Simulation summary

## HfV2O6 [C2/m]
HSE06 results
calculated minimum direct band gap: 3.01 eV
mass density: 5.09 g/cm³
formation energy with respect to competing phases: 19 meV per atom

## Ga2SnO4 [Ama2]
HSE06 results
calculated minimum direct band gap: 4.25 eV
mass density: 5.05 g/cm³
formation energy with respect to competing phases: 51 meV per atom